Calculated properties

Calculations on GeSeS2 (R-3) with HSE06 with spin-orbit coupling yield a calculated energy gap of 2.67 eV.